Crystal; Space group; Case; Theory; Remark; Result
Na2GeO3; Cm; Ga substituting for Ge, 1 in 6; PBE; -; "total spin moment per cell 1 μB; largest local spin magnetic moment μ_spin 0.373 μB"
β-Si3N4; P6_3/m; neutral vacancy on the Si sublattice (VSi), 28-atom cell; LDA; doubtful: the moment doesn't fit the electron count, so bands are partly filled on this k-mesh; "total spin moment per cell 3.714 μB; largest local spin magnetic moment μ_spin 0.962 μB"
La2NCl3; Ibam; neutral interstitial Cl (Cl_i), 24-atom cell; PBEsol; -; "total spin moment per cell 0.999 μB; largest local spin magnetic moment μ_spin 0.153 μB"
GaInB2N4; I-4; neutral vacancy on the B sublattice (VB) (site 2 of 2), 32-atom cell; WC; -; "total spin moment per cell 3 μB; largest local spin magnetic moment μ_spin 0.515 μB"
IrCoCl6; -; Mo incorporated on the Ir sublattice (MoIr) in a sheet, 1 in 4; PBE; -; "total spin moment per cell 3 μB; largest local spin magnetic moment μ_spin 2.133 μB"
AlBNP; P-6m2; neutral P vacancy, 48-atom cell; LDA; doubtful: the smearing may have much effect on the result; "total spin moment per cell 0.006 μB; largest local spin magnetic moment μ_spin 0.000 μB"
FeOF; Pmn2_1; neutral vacancy on the O sublattice (VO), 24-atom cell; r²SCAN; -; "total spin moment per cell 0.023 μB; largest local spin magnetic moment μ_spin 3.928 μB"
TiSrO3; P4mm; neutral vacancy on the Sr sublattice (VSr), 40-atom cell; PBE; doubtful: the moment doesn't fit the electron count, so bands are partly filled on this k-mesh; "total spin moment per cell 1.478 μB; largest local spin magnetic moment μ_spin 0.070 μB"
ZnMgO2; P-6m2; N incorporated on the O sublattice (NO) (next to 3 Mg and 2 Zn), 25% N; PBE; doubtful: the moment doesn't fit the electron count, so bands are partly filled on this k-mesh; "total spin moment per cell 0.885 μB; largest local spin magnetic moment μ_spin 0.556 μB"
WTe2; -; Sb substituting for W in a sheet, 1 in 12; RPBE; doubtful; total spin moment per cell 1 μB
Zn3S2Se; P2_1; P incorporated on the S sublattice (PS) (site 1 of 2), 1 in 8; PBEsol; doubtful; "total spin moment per cell 0.235 μB; largest local spin magnetic moment μ_spin 0.056 μB"
Ba2PCl; R-3m; S incorporated on the Cl sublattice (SCl), 1 in 7; PBEsol; -; "total spin moment per cell 0.998 μB; largest local spin magnetic moment μ_spin 0.056 μB"